Calculated properties

GW (G₀W₀@r2SCAN) gives the neutral S self-interstitial (S$_{\mathrm{i}}$) in trigonal ordered In$_{0.5}$Ga$_{0.5}$S$_{0.25}$Se$_{0.75}$ (#156) (supercell of 48 atoms) a calculated widest DOS gap near the Fermi level E$_F$ of 1.788 eV and a calculated energy separation between the highest filled and lowest empty states of 1.788 eV.

SCAN0 gives a neutral Te vacancy (2-fold site) in Al2Te3 (I41md) (40-atom cell) a calculated widest DOS gap near the Fermi level E$_F$ of 2.829 eV and a calculated energy separation between the highest filled and lowest empty states of 2.829 eV. As measured, undoped Al2Te3 (phase not stated) has a band gap of 2.5 eV.

hybrid DFT (HSE06) predicts that InGa2P2Sb (Cm) has a calculated widest DOS gap near the Fermi level E$_F$ of 1.163 eV and a calculated energy separation between the highest filled and lowest empty states of 1.163 eV.

DFT (r2SCAN) predicts that tetragonal Ag$_5$F$_8$In (#82) has a calculated widest DOS gap near the Fermi level E$_F$ of 0.558 eV and a calculated energy separation between the highest filled and lowest empty states of 0.558 eV.

hybrid DFT (HSE06) gives triclinic FeO$_5$PZn (#2) (remark: doubtful) a calculated widest DOS gap near the Fermi level E$_F$ of 3.403 eV.

HSEsol gives monoclinic ordered KCu$_2$NbTe$_{0.5}$Se$_{3.5}$ (#8) (far configuration) a calculated widest DOS gap near the Fermi level E$_F$ of 2.190 eV and a calculated energy separation between the highest filled and lowest empty states of 2.190 eV.

PBEsol+U predicts that substitutional P on the S site (PS) (next to 2 Co, 1 Cr and 1 Mg) in orthorhombic CoCrMgS$_4$ (#74) (on 1 of 16 sublattice sites) (remark: doubtful: the moment doesn't fit the electron count, so bands are partly filled on this k-mesh) has a calculated widest DOS gap near the Fermi level E$_F$ of 0.418 eV and a calculated energy separation between the highest filled and lowest empty states of 0.000 eV.

PBEsol+D3(BJ) gives Cs2NaAsBr6 (Fm-3m) a calculated widest DOS gap near the Fermi level E$_F$ of 2.387 eV and a calculated energy separation between the highest filled and lowest empty states of 2.387 eV.

r2SCAN+D3(BJ)-ATM gives substitutional Ti on the La site (TiLa) in pyrochlore La$_2$O$_7$Sn$_2$ (on 1 of 8 sublattice sites) a calculated widest DOS gap near the Fermi level E$_F$ of 2.942 eV and a calculated energy separation between the highest filled and lowest empty states of 0.582 eV. In the lab, undoped La2O7Sn2 (pyrochlore, Fd-3m) shows a band gap of 4.3 eV.

hybrid DFT (HSE06) gives substitutional S on the O site (S$_{\mathrm{O}}$) (site 4 of 4) in tetragonal Cs$_2$O$_{13}$V$_5$ (#107) (on 1 of 26 sublattice sites) a calculated widest DOS gap near the Fermi level E$_F$ of 2.385 eV, a calculated energy separation between the highest filled and lowest empty states of 2.385 eV, a net spin magnetic moment per cell of 2 μB and a largest on-site spin moment of 0.717 μB.

hybrid DFT (HSE06) predicts that a neutral vacant B site (VB) (site 1 of 3) in monoclinic B$_5$H$_3$O$_{11}$Sr$_2$ (#5) (supercell of 42 atoms) has a calculated widest DOS gap near the Fermi level E$_F$ of 3.825 eV, a calculated energy separation between the highest filled and lowest empty states of 1.325 eV, a net spin magnetic moment per cell of 3 μB and a largest on-site spin moment of 0.583 μB.

optB88-vdW predicts that orthorhombic Ge$_2$K$_2$O$_6$Zn (#20) has a calculated widest DOS gap near the Fermi level E$_F$ of 3.032 eV and a calculated energy separation between the highest filled and lowest empty states of 3.032 eV.

DD-r2SCANH gives a neutral vacant Se site (VSe) in tetragonal AuCs$_5$O$_2$Se (#123) (supercell of 36 atoms) a calculated widest DOS gap near the Fermi level E$_F$ of 1.847 eV.

hybrid DFT (HSE06) gives Al substituting for Ga in In2GaAs3 (P21) (1 in 4) a calculated widest DOS gap near the Fermi level E$_F$ of 0.764 eV and a calculated energy separation between the highest filled and lowest empty states of 0.764 eV.

hybrid DFT (HSE06) predicts that triclinic O$_3$PY$_3$ (#2) has a calculated widest DOS gap near the Fermi level E$_F$ of 2.125 eV and a calculated energy separation between the highest filled and lowest empty states of 2.125 eV.

hybrid DFT (HSE06) gives substitutional Li on the Ag site (LiAg) in tetragonal AgGaS$_2$ (on 1 of 8 sublattice sites) a calculated widest DOS gap near the Fermi level E$_F$ of 2.412 eV and a calculated energy separation between the highest filled and lowest empty states of 2.412 eV. In the lab, undoped AgGaS2 (I-42d) shows a band gap of 2.73 eV (direct).